Simulation summary

Calculations on W3MoSe2S6 [P-6m2] with r2SCAN+rVV10 yield a principal component of the electric field gradient at the molybdenum site of -8.15 ×10²¹ V/m², a Mo-site field-gradient asymmetry parameter of 0.00, a Mo quadrupolar coupling constant CQ (absolute value) of 4.33 MHz, a highest nuclear quadrupole resonance frequency of molybdenum of 1.30 MHz, a principal component of the electric field gradient at the selenium site of -6.80 ×10²¹ V/m² and a Se-site field-gradient asymmetry parameter of 0.00.
With DFT-r2SCAN, we obtain for orthorhombic VW2B4 [Immm] a density of states at the Fermi energy of 0.31 per eV per atom.
With DFT-HSE06, we obtain for triclinic ScPuBr4 [P-1] a calculated band-gap energy of 0.69 eV.
Calculations on monoclinic YbCd4O(BO3)3 [Cm] with DFT-r2SCAN yield a volume scaling exponent of the magnetic moment of 0.02 and a K of 128 GPa.
With DFT-r2SCAN, we obtain for tetragonal BaIr4Sn6 [I-42m] a mean ε2 over 800–2500 nm (interband only, no Drude term) of 8.3.
With DFT-r2SCAN, we obtain for monoclinic Mg2Cu4Zn3 [C2/m] a spectral position of the reflectivity minimum of 560 nm and a dip reflectance of 56 %.
Calculations on orthorhombic Cs2CuPS4 [Fddd] with r2SCAN+rVV10 shifted to the HSE06 gap yield a n(0) of 2.00, an ε∞ of 4.02, a real refractive index (589 nm) of 2.07, a Δn(λ → ∞) of 0.153, a Δn(589 nm) of 0.179 and an Abbe number of 20.
With DFT-r2SCAN, we obtain for LuNbB4 [P6/mmm] a density of states at the Fermi energy of 0.15 per eV per atom.
With r2SCAN+U, we obtain for Li2FeW2O8 [P-1] a W–O nearest-neighbor distance of 1.76 Å, a Li–O nearest-neighbor distance of 1.99 Å and a Fe–O nearest-neighbor distance of 2.04 Å.
With r2SCAN+U, we obtain for tetragonal Cs4Np3O10 [I4/mmm] a V/N of 18.6 Å3/atom.
Calculations on tetragonal Y5Al2As [I4/mcm] with DFT-r2SCAN yield a number of interstitial electrons per formula unit of 0.10.
With DFT-r2SCAN, we obtain for tetragonal Sr2MgGa3Sn4 [P-4m2] a N(EF) with SOC of 0.30 per eV per atom.